Calculated properties

mono-H-terminated Ge(111), one H per top-layer Ge, etch step (*Ge)3Ge(CH3) + HCl(g) → (*Ge)2GeCl(CH3) + *GeH (HCl breaking the Ge-Ge back bond), surface area of 1.25 nm² per cell | r2SCAN+rVV10 | d_Ge-Cl (new bond, product) 2.22 Å | d_Ge-H (new bond, product) 1.53 Å